{"formula": "BaMgAl3", "sg": "I-4m2", "case": "keeping the BaMgGa3 lattice", "xc": "DFT-r2SCAN", "average nearest-neighbor distance [Å]": 2.845, "average first-shell bond length around the Al site [Å]": 2.735}
{"formula": "Cr3Co4Ge2", "sg": "P-3m1", "xc": "DFT (LDA)", "remark": "doubtful: it includes the strain energy of another functional's geometry", "formation energy from the elements [eV per atom]": -0.05}
{"formula": "GaAl2P2As", "sg": "P3m1", "case": "at 0.5 GPa", "xc": "DFT-r2SCAN", "lowest ω_opt(Γ) (< 0 if imaginary) [cm⁻¹]": 70.67, "direction-averaged lattice contribution to the thermal conductivity at 300 K [W/m·K]": 47.48, "lattice thermal conductivity perpendicular to the c axis at 300 K [W/m·K]": 53.00, "phonon thermal conductivity along the c-axis at 300 K [W/m·K]": 36.42, "mean κ_lat of the monoisotopic crystal at T = 300 K [W/m·K]": 48.25}
{"formula": "Fr2GeCl4", "sg": "I4/mmm", "xc": "DFT-r2SCAN", "remark": "doubtful: two programs disagree under PBEsol", "average ε∞": 3.825, "n_avg (long-wavelength limit, mean over directions)": 1.956}
{"formula": "Cu6In2N", "sg": "Fm-3m", "xc": "DFT-HSE06", "remark": "doubtful: it includes the strain energy of another functional's geometry", "formation energy from the elements [eV per atom]": 0.21}
{"formula": "ordered In0.25Al0.75As", "sg": "P-43m", "xc": "DFT-HSE06", "computed direct gap Eg,dir [eV]": 2.215}
{"formula": "SrPd2As2", "sg": "I4/mmm", "xc": "DFT-PBEsol", "remark": "without LO-TO splitting", "top zone-centre optical mode [cm⁻¹]": 209}
{"formula": "Y6In2GaP3", "sg": "C2/m", "case": "(010) plane strained biaxially by +0.5%", "xc": "DFT-PBEsol", "V/N [Å3/atom]": 24.8}
{"formula": "Sc3Se2S2", "sg": "C2/m", "case": "+3% (001) biaxial strain, out-of-plane dimension fixed", "xc": "DFT-r2SCAN", "average nearest-neighbor distance [Å]": 2.657, "minimum first-shell distance around S [Å]": 2.634, "distance from S to its farthest first-shell neighbor [Å]": 2.688}
{"formula": "HfRh2Zn", "sg": "Fm-3m", "xc": "DFT-HSE06", "remark": "without LO-TO splitting", "top zone-centre optical mode [cm⁻¹]": 191}
{"formula": "BaAuGe3", "sg": "I4mm", "case": "keeping the BaIrGe3 lattice", "xc": "DFT-PBEsol", "mean density of states in a window of roughly ±0.2 eV centred on EF [states/eV per atom]": 0.216, "Drude plasma energy ħω_p averaged over directions [eV]": 5.095, "ωp (basal plane) [eV]": 5.987, "intraband plasma energy for polarisation parallel to the c axis [eV]": 2.491, "direction-averaged ρλ [10⁻¹⁶ Ω m²]": 19.23, "ab-plane ρ × λ [10⁻¹⁶ Ω m²]": 14.22}
{"formula": "CsRbK2CuAs2", "sg": "R3m", "xc": "MACE-MPA-0 (machine-learned potential)", "lowest ω_opt(Γ) (< 0 if imaginary) [cm⁻¹]": 26.97}
{"formula": "Na2In2S3Te", "sg": "C2", "xc": "SevenNet-0+D3(BJ) (machine-learned potential)", "remark": "doubtful: it relaxed to a cell whose proportions differ from the given one's by over 8%; without LO-TO splitting", "top zone-centre optical mode [cm⁻¹]": 301}
{"formula": "LiH3S2", "sg": "C2/m", "xc": "DFT (LDA)", "remark": "doubtful: it includes the strain energy of another functional's geometry", "formation energy from the elements [eV per atom]": -0.55}
{"formula": "Cu2InGaO4", "sg": "Pmma", "xc": "DFT-PBEsol", "computed direct gap Eg,dir [eV]": 0.547}
{"formula": "ordered AlP0.6As0.4", "sg": "Imm2", "xc": "DFT (LDA)", "formation energy from the elements [eV per atom]": -0.55}